Simulation summary

When the reaction O(surface) + 2 HF(g) → 2 F(surface) + H2O(g) on rearranged form of fluorinated α-Al2O3(1-102), with terminal F and bridging F, after replacing 3.3 O per nm² by 2 F each (surface area of 1.22 nm² per cell) is calculated with RPBE//r²SCAN+rVV10 (remark: not checked against measurements; a rebuilt layer, which a real surface needn't reach), the mean ΔE_rxn from zero up to this coverage is -1.24 eV and the mean reaction energy between 2.5 nm⁻² and this coverage is -1.07 eV. We ran HSE06//r²SCAN+rVV10 on the reaction O(surface) + 2 HCl(g) → 2 Cl(surface) + H2O(g) on initially bare α-quartz SiO2(0001), closed by siloxane bridges, after replacing 4.9 O per nm² by 2 Cl each (1.44 nm² cell) (remark: not checked against measurements; a rebuilt layer, which a real surface needn't reach) and found that its mean ΔE_rxn from zero up to this coverage is -0.12 eV and its mean reaction energy between 3.5 nm⁻² and this coverage is 0.31 eV. When the reaction 1/2 F2(g) → F(surface) on (100) face of cubic TaN carrying 2.6 adsorbed fluorine atoms per nm², with no adsorbates beforehand (surface area of 0.77 nm² per cell) is calculated with rev-vdW-DF2//r²SCAN+rVV10 (remark: not checked against measurements; the starting surface has a lower form), the mean ΔE_rxn from zero up to this coverage is -4.58 eV and the mean reaction energy between 1.3 nm⁻² and this coverage is -4.56 eV. We ran HSE06//r²SCAN+rVV10 on the reaction O(surface) + F2(g) → 2 F(surface) + 1/2 O2(g) on fluorinated m-HfO2(001) (7.6 bridging F nm⁻²) after exchange of 5.7 O nm⁻² for 2 F apiece (surface area of 1.05 nm² per cell) (remark: not checked against measurements; the starting surface has a lower form) and found that its mean ΔE_rxn from zero up to this coverage is -4.43 eV. We ran r²SCAN+rVV10 on the reaction O(surface) + 2 HBr(g) → 2 Br(surface) + H2O(g) on initially bare C-type (bixbyite) Y2O3(111) after 2-for-1 substitution of Br for O at 6.2 O sites per square nanometer (surface area of 1.94 nm² per cell) (remark: not checked against measurements; a rebuilt layer, which a real surface needn't reach) and found that its mean ΔE_rxn from zero up to this coverage is -2.12 eV and its mean reaction energy between 4.6 nm⁻² and this coverage is -0.62 eV. We ran RPBE//r²SCAN+rVV10 on the reaction O(g) → O(surface) on O-covered (11.5 per nm²) rearranged C54-TiSi2(001), starting from the bare surface (surface area of 1.57 nm² per cell) (remark: not checked against measurements; a rebuilt layer, which a real surface needn't reach; r2SCAN+rVV10's magnetism here may be an artefact) and found that its mean ΔE_rxn from zero up to this coverage is -6.42 eV. When the reaction Br(g) → Br(surface) on initially bare 4H-SiC(11-20), after adsorbing 1.9 Br per nm² (1.07 nm² cell) is calculated with HSE06//r²SCAN+rVV10 (remark: r2SCAN+rVV10 missed its lab check on metals), the mean ΔE_rxn from zero up to this coverage is -2.83 eV. We ran RPBE//r²SCAN+rVV10 on the reaction 1/2 I2(g) → I(surface) on Nb(110) surface carrying 9.8 adsorbed iodine atoms per nm², with no termination before adsorption (surface area of 0.92 nm² per cell) (remark: r2SCAN+rVV10 missed its lab check; a rebuilt layer, which a real surface needn't reach) and found that its mean ΔE_rxn from zero up to this coverage is -1.36 eV and its mean reaction energy between 6.5 nm⁻² and this coverage is 0.05 eV. When the reaction O(g) → O(surface) on Ta(110) surface carrying 1.1 adsorbed oxygen atoms per nm², with no termination before adsorption (surface area of 0.92 nm² per cell) is calculated with RPBE//r²SCAN+rVV10 (remark: r2SCAN+rVV10 missed its lab check), the mean ΔE_rxn from zero up to this coverage is -7.46 eV. We ran (RPA+rSE)@PBEsol//r²SCAN+rVV10 on the reaction O(surface) + 2 HF(g) → 2 F(surface) + H2O(g) on fluorinated m-ZrO2(001) (7.5 bridging F nm⁻²) after exchange of 1.9 O nm⁻² for 2 F apiece (surface area of 1.07 nm² per cell) (remark: not checked against measurements; a rebuilt layer, which a real surface needn't reach; rSE may overbind here) and found that its mean ΔE_rxn from zero up to this coverage is -1.89 eV. When the reaction H(surface) + HF(g) → F(surface) + H2(g) on diamond(100)-(2×1), with one H on each dimer atom, after replacing 1.0 H per nm² by F (surface area of 1.01 nm² per cell) is calculated with HSE06//r²SCAN+rVV10 (remark: r2SCAN+rVV10 missed its lab check on metals), the mean ΔE_rxn from zero up to this coverage is 0.84 eV. We ran HSE06//r²SCAN+rVV10 on the reaction HBr(g) → Br(surface) + 1/2 H2(g) on Si(111) slab with Br surface coverage of 15.6 atoms per square nanometre, built from the bare (2×2) surface with adatoms and rest atoms (surface area of 1.53 nm² per cell) (remark: r2SCAN+rVV10 missed its lab check on metals; a rebuilt layer, which a real surface needn't reach) and found that its mean ΔE_rxn from zero up to this coverage is -0.82 eV. We ran RPBE//r²SCAN+rVV10 on the reaction 1/2 Cl2(g) → Cl(surface) on Au(100) surface carrying 17.8 adsorbed chlorine atoms per nm², with no termination before adsorption (surface area of 1.34 nm² per cell) (remark: r2SCAN+rVV10 missed its lab check; a lower structure may exist; a rebuilt layer, which a real surface needn't reach) and found that its mean ΔE_rxn from zero up to this coverage is -0.39 eV and its mean reaction energy between 11.9 nm⁻² and this coverage is -0.21 eV. We ran rev-vdW-DF2//r²SCAN+rVV10 on the reaction O(surface) + 2 HCl(g) → 2 Cl(surface) + H2O(g) on initially bare (100) surface of MgO after replacing 5.7 O per nm² with 2 Cl each (surface area of 1.41 nm² per cell) (remark: not checked against measurements; a rebuilt layer, which a real surface needn't reach) and found that its mean reaction energy between 2.8 nm⁻² and this coverage is -0.97 eV. When the reaction N(surface) + 3 HBr(g) → 3 Br(surface) + NH3(g) on reconstructed, initially clean β-Si3N4(0001) slab with 3 Br substituted for each of 2.7 N atoms per nm² (surface area of 1.50 nm² per cell) is calculated with r²SCAN+rVV10 (remark: not checked against measurements; a rebuilt layer, which a real surface needn't reach; its edge-sharing tetrahedra may be unusually reactive), the mean ΔE_rxn from zero up to this coverage is -5.04 eV and the mean reaction energy between 2.0 nm⁻² and this coverage is 2.10 eV. We ran HSE06//r²SCAN+rVV10 on the reaction 1/2 H2(g) → H(surface) on initially unpassivated GaN(10-10) with hydrogen adsorbed to an areal density of 8.1 atoms/nm² (surface area of 0.99 nm² per cell) (remark: not checked against measurements) and found that its mean ΔE_rxn from zero up to this coverage is -0.98 eV and its mean reaction energy between 6.1 nm⁻² and this coverage is -1.01 eV. When the reaction I(g) → I(surface) on Rh(111) surface carrying 1.3 adsorbed iodine atoms per nm², with no termination before adsorption (surface area of 0.75 nm² per cell) is calculated with rev-vdW-DF2//r²SCAN+rVV10 (remark: r2SCAN+rVV10 missed its lab check; its electronic state is in doubt; r2SCAN+rVV10's magnetism here may be an artefact), the mean ΔE_rxn from zero up to this coverage is -3.38 eV. We ran r²SCAN+rVV10 on the reaction O(surface) + 2 HF(g) → 2 F(surface) + H2O(g) on initially bare hexagonal La2O3(0001), after replacing 0.8 O per nm² by 2 F each (1.20 nm² cell) (remark: not checked against measurements) and found that its mean ΔE_rxn from zero up to this coverage is -2.46 eV. When the reaction N(g) → N(surface) on Al(100) surface carrying 18.9 adsorbed nitrogen atoms per nm², with no termination before adsorption (surface area of 1.27 nm² per cell) is calculated with r²SCAN+rVV10 (remark: this method missed its lab check; a rebuilt layer, which a real surface needn't reach), the mean ΔE_rxn from zero up to this coverage is -7.24 eV. We ran RPBE//r²SCAN+rVV10 on the reaction 1/2 O2(g) → O(surface) on initially unpassivated InP(110) with oxygen adsorbed to an areal density of 0.7 atoms/nm² (surface area of 1.47 nm² per cell) (remark: r2SCAN+rVV10 missed its lab check on metals; this coverage is unstable against its neighbours, or a lower structure was missed) and found that its mean ΔE_rxn from zero up to this coverage is -1.56 eV. We ran RPBE//r²SCAN+rVV10 on the reaction Br(g) → Br(surface) on initially unpassivated ZrN(100) with bromine adsorbed to an areal density of 2.4 atoms/nm² (surface area of 0.84 nm² per cell) (remark: not checked against measurements) and found that its mean ΔE_rxn from zero up to this coverage is -3.58 eV. When the reaction Cl(g) → Cl(surface) on initially unpassivated, dimerized germanium (100) in the buckled p(2×2) structure, after adsorbing 9.4 chlorine atoms per nm² (surface area of 1.28 nm² per cell) is calculated with RPBE//r²SCAN+rVV10 (remark: r2SCAN+rVV10 missed its lab check on metals; a rebuilt layer, which a real surface needn't reach), the mean ΔE_rxn from zero up to this coverage is -2.68 eV. We ran HSE06//r²SCAN+rVV10 on the reaction HF(g) → HF(surface, split or whole) on initially bare tetragonal SrTiO3(001), TiO2-ended, after adsorbing 2.5 HF per nm² (1.21 nm² cell) (remark: not checked against measurements; a rebuilt layer, which a real surface needn't reach) and found that its mean ΔE_rxn from zero up to this coverage is -1.83 eV and its mean reaction energy between 0.8 nm⁻² and this coverage is -1.78 eV. When the reaction HF(g) → HF(surface, split or whole) on HF-adsorbed rutile GeO2(110) (surface density 1.9 HF nm⁻², no preadsorbed species) (surface area of 1.07 nm² per cell) is calculated with rev-vdW-DF2//r²SCAN+rVV10 (remark: not checked against measurements; sensitive to the slab's thickness), the mean ΔE_rxn from zero up to this coverage is -1.59 eV and the mean reaction energy between 0.9 nm⁻² and this coverage is -1.58 eV. We ran r²SCAN+rVV10 on the reaction H2S(g) → S(surface) + H2(g) on (010) surface of NiSi (indexed in Pnma with b as the shortest axis), initially clean, following adsorption of 3.5 sulfur atoms per nm² (surface area of 1.13 nm² per cell) (remark: not checked against measurements; a rebuilt layer, which a real surface needn't reach; the starting surface has a lower form) and found that its mean ΔE_rxn from zero up to this coverage is -2.03 eV. When the reaction O(g) → O(surface) on Ir(100) surface carrying 13.6 adsorbed oxygen atoms per nm², with no termination before adsorption (surface area of 1.18 nm² per cell) is calculated with r²SCAN+rVV10 (remark: this method missed its lab check), the mean ΔE_rxn from zero up to this coverage is -4.60 eV. When the reaction 1/2 Cl2(g) → Cl(surface) on Pd(111) surface carrying 7.6 adsorbed chlorine atoms per nm², with no termination before adsorption (surface area of 0.79 nm² per cell) is calculated with rev-vdW-DF2//r²SCAN+rVV10 (remark: r2SCAN+rVV10 missed its lab check; its electronic state is in doubt; r2SCAN+rVV10's magnetism here may be an artefact), the mean ΔE_rxn from zero up to this coverage is -1.46 eV and the mean reaction energy between 5.1 nm⁻² and this coverage is -0.82 eV.